DFT results

compound	space group	case	functional	remark	result
cubic Si₄Ge₃C	#215	B_{Si} center, 1-in-16 replacement	SCAN	doubtful	density of states within about 0.4 eV of the Fermi level 0.151 states/eV per atom
1T'-tantalum ditelluride	#12	V_{Te} (q = 0) center (site 1 of 3), supercell size: 27 atoms	DFT (PBE)	-	density of states within about 0.4 eV of the Fermi level 0.430 states/eV per atom
monoclinic B₈N₇P	#6	Si_{B} center (site 6 of 8), 12.5% Si doping	GFN1-xTB (tight binding)	doubtful: it relaxed to a cell whose proportions differ from the given one's by over 8%	density of states within about 0.4 eV of the Fermi level 0.099 states/eV per atom
tetragonal yttrium tetraboride	#127	V_{Y} (q = 0) center, supercell size: 40 atoms	DFT (PBE)	-	density of states within about 0.4 eV of the Fermi level 0.142 states/eV per atom
monoclinic CuAlSiSe₄	#5	Mg_{Cu} center, 1-in-6 replacement	r2SCAN meta-GGA	doubtful	density of states within about 0.4 eV of the Fermi level 0.226 states/eV per atom
6R-calcium disilicide	-	Cᵢ (q = 0) center, supercell size: 24 atoms	r2SCAN meta-GGA	-	density of states within about 0.4 eV of the Fermi level 0.150 states/eV per atom
cubic CoNi₃Si₈	#221	Bi_{Si} center, 1-in-16 replacement	rSCAN	-	density of states within about 0.4 eV of the Fermi level 0.252 states/eV per atom
monoclinic HfTaTe₄	#10	I_{Te} center (next to 2 Hf and 1 Ta), 1-in-16 replacement	r2SCAN+D3(BJ)	doubtful: the cells may differ in a second way, such as a distortion that only some of them made, so their differences needn't come from the stated change	density of states within about 0.4 eV of the Fermi level 0.384 states/eV per atom
rhombohedral CdSiCTe	#160	In_{Cd} center, 1-in-7 replacement	DFT-LDA	-	density of states within about 0.4 eV of the Fermi level 0.188 states/eV per atom
SnGe3	P3m1	P substituting for Sn (next to 1 Ge and 3 Sn), 11.1% P	AM05	-	density of states within about 0.4 eV of the Fermi level 0.161 states/eV per atom
V5Si3	P63/mcm	Mo substituting for V (8-fold site), 1 in 20	r2SCAN meta-GGA	-	density of states within about 0.4 eV of the Fermi level 0.721 states/eV per atom; spin polarisation near the Fermi level 12.13 %; largest spin moment on one atom 0.799 μB
cubic Rh₂As	#225	Sn_{As} center, 1-in-8 replacement	r2SCAN meta-GGA	-	density of states within about 0.4 eV of the Fermi level 0.416 states/eV per atom